Q: What does TASK on r²SCAN geometries give for the P63mc phase of GaN incorporating 2.7×10²¹ Mg atoms per cm³ in place of 6.25% of its Ga atoms (periodic dopants in the neutral charge state, lattice vectors of the r2SCAN-relaxed undoped host, spin-orbit effects omitted) (remark: not checked against measurements)?
A: The free-hole-to-acceptor ratio p/N_A is 1.

Task: estimate the harmonic transition-state theory on optB88-vdW//rev-vdW-DF2 result for SiH2I2(a) → SiH2I(a) + I(a) on the Si-terminated (10-12) face of TaSi2 (remark: the same calculation in rev-vdW-DF2 missed its lab check on barriers; it probably has a faster way to split).
Answer: log10(k_1/s⁻¹), forward step, T = 200 °C 9.3, log10(k_1/s⁻¹), forward step, T = 300 °C 9.8, log10(k_1/s⁻¹), forward step, T = 400 °C 10.1 and log10 of the reaction probability per gas-surface collision at 300 °C 0.0

Task: estimate the optB88-vdW//r²SCAN+rVV10 result for the reaction O-H* + SiMe(NMe2)3 → O-SiMe(NMe2)2* + HNMe2 (SiMe(NMe2)3 = tris(dimethylamino)(methyl)silane) on amorphous HfO2 with 6.7 OH per nm² (1.19 nm² cell) (remark: not checked against measurements; one patch of a glass that a learned potential made).
Answer: adsorbed-product state energy with respect to the isolated reactants -1.77 eV, energy of the separated products relative to the separated reactants -1.12 eV, reaction energy including product desorption, relative to the separated reactants, with the surface annealed -1.25 eV and product desorption energy 0.65 eV

Task: estimate the PBEsol ΔSCF on r²SCAN+rVV10 geometries result for a C atom (bonded to 2 H, N and C) of gaseous 2-dimethylaminoethanol (Hdmae) (molecule in vacuo).
Answer: vacuum-referenced C 1s core-level binding energy calibrated against one experimental peak 291.45 eV and C 1s binding energy shift relative to C bonded to 4 H in gas-phase CH4 0.61 eV

Q: What does HSE06 on r²SCAN+rVV10 geometries give for Mg+Hf co-substituted rocksalt GaN (cation-site fractions: 25% Mg, 25% Hf) (cell and ions relaxed to zero stress, single Ga24Mg12Hf12N48 SQS cell) (remark: the same calculation in r2SCAN+rVV10 missed its lab check)?
A: The relative energy (wurtzite phase = 0) is 227.4 meV per formula unit.

Task: estimate the PBEsol result for Ge-doped polar orthorhombic Hf0.5Zr0.5O2 (Pca2₁) with Ge on 9.38% of cation sites (zero pressure, single Zr15Hf14Ge3O64 SQS realization, uniform (no nucleation or domain walls) switching via Pbcm with through-plane O displacement past the cations) (remark: the same calculation in r2SCAN+rVV10 missed its lab check; real films switch at far lower fields).
Answer: intrinsic coercive field from max. dE/dP along the path, forward switching 18.7 MV/cm and intrinsic coercive field from the maximum slope of the switching path, backward 19.0 MV/cm

Q: What does vdW-DF2 give for C2H5OH* on an otherwise adsorbate-free W(110) facet (molecular adsorbate, areal density 0.88 nm⁻²) (remark: the same calculation in r2SCAN+rVV10 missed its lab check)?
A: The adsorbate binding energy E_b (more negative = stronger binding) is -0.74 eV.

Task: estimate the r2SCAN result for GaAs (gallium monoarsenide) (F-43m) (compression ∥ [111], all other σ_ij = 0).
Answer: minimum Christoffel stiffness over all directions and polarizations (12% strain in compression) 24.8 GPa and minimum Christoffel stiffness over all directions and polarizations (18% strain in compression) 15.9 GPa

Task: estimate the RPBE//rev-vdW-DF2 result for the reaction Ni(CH2CCH2)(Cp)* → Ni(Cp)* + CH2CCH2* on Si-terminated NiSi2(111) (remark: the barrier may be far too high, as the path may not begin at the reactant's lowest pose).
Answer: activation energy (E_a) relative to the adsorbed reactant state 0.66 eV

Task: estimate the ωB97M-V//PBE0-D3(BJ) result for gaseous Co(MeCp)2 (remark: a ground state's spin is unsure).
Answer: electronic ground-state spin multiplicity 2

Q: What does HSE06 on r²SCAN geometries give for an O atom (bonded to 3 In and 1 Ga at 1.93 to 2.50 Å) in non-crystalline In–Ga–Zn oxide with [In]:[Ga]:[Zn] = 10:1:1 (defect-free, melt-quenched sample 3) (remark: such values missed their lab check; a learned potential made the glass)?
A: The ¹⁷O QCC (C_Q) is 3.62 MHz.

Task: estimate the r²SCAN on HSE06 geometries result for a pair made of Sn substituting for Ga and a vacancy on the Ga sublattice in wurtzite gallium mononitride (P63mc) (charge -1, spin 1/2, about C1 symmetry, nucleus: Ga with 4 N at 1.92 to 1.96 Å, 1.92 Å from the atom with the most spin, the higher in isotropic coupling's size of 2 such) (remark: the isotropic part lacks core polarization; in a test radical the isotropic part was over 25% off the all-electron value).
Answer: gallium-69 contact hyperfine constant -107 MHz and ⁶⁹Ga anisotropic hyperfine parameter b (A∥ = a + 2b) 1.17 MHz